Simulation summary

Crystal; Space group; Functional; Result
Co₉Sc₂Ca; R-3m; r2SCAN with spin–orbit coupling; "orbital contribution to the Ca magnetic moment with spins oriented along the c axis -0.007 μB; orbital contribution to the Sc magnetic moment with spins oriented along the c axis -0.021 μB; orbital moment per Sc atom (M ∥ a) -0.013 μB"
Fe₃Mo₂Si; P6₃/mmc; r2SCAN with spin–orbit coupling; "orbital moment per Fe atom (M ∥ a) 0.063 μB; orbital moment per Si atom (M ∥ a) -0.002 μB"
IrCo₄; Imma; r2SCAN with spin–orbit coupling; "orbital contribution to the Ir magnetic moment with spins oriented along the c axis 0.114 μB; orbital moment per Ir atom (M ∥ a) 0.111 μB"
Co2Rh5Ir3; C2/m; r2SCAN with spin–orbit coupling; local orbital moment on Co with [0.70 0 1] as the spin quantisation axis 0.096 μB
Sc2Fe2Co15; R-3m; r2SCAN with spin–orbit coupling; "orbital contribution to the Sc magnetic moment with spins oriented along the c axis -0.026 μB; orbital contribution to the Fe magnetic moment with spins oriented along the c axis 0.065 μB; orbital moment per Sc atom (M ∥ a) -0.021 μB; orbital moment per Fe atom (M ∥ a) 0.060 μB"
Al₅Mn₂Ti; I4/mmm; r2SCAN with spin–orbit coupling; "orbital contribution to the Mn magnetic moment with spins oriented along the c axis 0.017 μB; orbital moment per Mn atom (M ∥ a) 0.018 μB"
AuRhNiSc; Pmmm; r2SCAN with spin–orbit coupling; "Rh orbital moment for magnetization along the b axis 0.009 μB; orbital contribution to the Ni magnetic moment with spins oriented along the c axis 0.032 μB; orbital contribution to the Rh magnetic moment with spins oriented along the c axis 0.016 μB"
Cr₂YSiC; Cmcm; r2SCAN with spin–orbit coupling; "orbital moment per Cr atom (M ∥ a) -0.011 μB; orbital contribution to the Cr magnetic moment with spins oriented along the c axis -0.011 μB"
Rb2MnS3; Cmce; r2SCAN with spin–orbit coupling; "orbital moment per Mn atom (M ∥ a) -0.003 μB; orbital contribution to the Mn magnetic moment with spins oriented along the c axis -0.002 μB"
MnCoZn2; I4/mmm; r2SCAN with spin–orbit coupling; "orbital contribution to the Mn magnetic moment with spins oriented along the c axis 0.018 μB; orbital moment per Mn atom (M ∥ a) 0.013 μB"
Sr₂MnB₂O₆; C2/m; r2SCAN with spin–orbit coupling; "local orbital moment on Mn with [0.39 0.18 1] as the spin quantisation axis 0.002 μB; local orbital moment on Mn with [1 −0.97 −0.01] as the spin quantisation axis 0.002 μB"
Pt₂FeZr; P4/mmm; r2SCAN with spin–orbit coupling; "orbital contribution to the Zr magnetic moment with spins oriented along the c axis -0.009 μB; orbital contribution to the Fe magnetic moment with spins oriented along the c axis 0.065 μB; orbital contribution to the Pt magnetic moment with spins oriented along the c axis 0.018 μB; orbital moment per Zr atom (M ∥ a) -0.017 μB; orbital moment per Fe atom (M ∥ a) 0.053 μB"
SnCo₂Fe₄Si; P-4m2; r2SCAN with spin–orbit coupling; "orbital contribution to the Sn magnetic moment with spins oriented along the c axis 0.003 μB; orbital contribution to the Si magnetic moment with spins oriented along the c axis -0.003 μB; orbital moment per Sn atom (M ∥ a) 0.003 μB; orbital moment per Si atom (M ∥ a) -0.003 μB"
Fe₈TaZr₃; R3m; r2SCAN with spin–orbit coupling; "orbital contribution to the Ta magnetic moment with spins oriented along the c axis 0.007 μB; orbital moment per Ta atom (M ∥ a) -0.004 μB"
Ir₂Ni₂Co₃; C2/m; r2SCAN with spin–orbit coupling; "local orbital moment on Ni with [1 0 −0.11] as the spin quantisation axis 0.032 μB; local orbital moment on Ir with [1 0 −0.11] as the spin quantisation axis 0.134 μB; Ni orbital moment for magnetization along the b axis 0.045 μB; Ir orbital moment for magnetization along the b axis 0.125 μB"